First-principles data

Mn2FeZnC [#123], +0.8% uniaxial strain along [001] | MACE-MPA-0 (machine-learned potential) | total energy per atom referenced to zero strain: 0.675 meV/atom | axial stress under uniaxial loading (tensile positive): 2.340 GPa
ZrWMo2N4 [#164], -1.2% biaxial strain in the (0001) plane | DFT-PBE | lattice strain perpendicular to the (0001) planes: 0.624 %
antiperovskite Sr3SnO [Pm-3m], -1% uniaxial strain along [110] | PBE+D3(BJ) | total energy per atom referenced to zero strain: 0.784 meV/atom | axial stress under uniaxial loading (tensile positive): -0.950 GPa
Pb2CGe [#115] | PET-OMAD-S (machine-learned potential) | Hill-averaged shear modulus G_H: 17.35 GPa | E_Hill: 47.25 GPa | c11: 79.42 GPa | c12: 43.65 GPa | c13: 48.49 GPa | c33: 71.20 GPa
Ba2CoGaO5 [Ima2] | PBE+U | magnetization M: 0.36 Bohr magnetons per atom
GeSi5C6 [P3m1] | DFT-PBE (remark: doubtful: it includes the strain energy of another functional's geometry) | formation energy: -0.11 eV/atom
W3MoSi8 [#71] | DFT-PBEsol | a: 4.527 Å | length of lattice vector b: 7.820 Å | c-axis lattice parameter: 9.055 Å | theoretical density: 9.035 g cm⁻³ | average nearest-neighbor distance: 2.593 Å
Mg2Mn2SSeTe2 [P4mm], on the lattice of Mg2Zn2SSeTe2 | DFT (LDA) | N(E) within ~0.2 eV of E_F: 0.132 states/eV per atom | spin polarisation in the vicinity of the Fermi level: -14.18 % | largest local spin magnetic moment μ_spin: 4.798 Bohr magnetons
HfSn2 [#180], -1.2% biaxial strain in the (0001) plane | DFT-PBEsol (remark: doubtful) | total energy per atom referenced to zero strain: 5.062 meV/atom
InSc3AlN5 [Cm] | DFT-r2SCAN | theoretical density: 5.181 g cm⁻³ | average nearest-neighbor distance: 2.168 Å | a: 10.39 Å | length of lattice vector b: 3.164 Å | c-axis lattice parameter: 7.749 Å | cell angle beta (conventional cell): 119.3 °
KBiO2 [#166] | SevenNet-l3i5 (machine-learned potential) | c44: 22.57 GPa | isotropic Poisson ratio (VRH): 0.276 | aggregate compressional wave velocity V_P: 4.022 km s⁻¹ | speed of sound (shear waves, polycrystal): 2.236 km s⁻¹ | θ_D from the mean sound velocity: 282.9 K
CdZnSn2O6 [#146] | DFT-PBE | a: 5.478 Å | c-axis lattice parameter: 14.70 Å | theoretical density: 6.665 g cm⁻³ | average nearest-neighbor distance: 2.088 Å | minimum first-shell distance around Cd: 2.232 Å | maximum distance from Cd to its first-shell neighbors: 2.502 Å